Simulation summary

Crystal  Symmetry  Method  Remark  Bulk modulus divided by modulus of rigidity  Longitudinal sound velocity [km/s]  Transverse acoustic velocity [km/s]  Debye-averaged speed of sound [km/s]  θ_Debye [K]  Glass limit of κ_lat [W/(m K)]
Ca2Ir2Ga  Immm  DFT-r2SCAN  metallic, and in good metals electrons carry most of the heat  2.34  4.26  2.23  2.49  271  0.65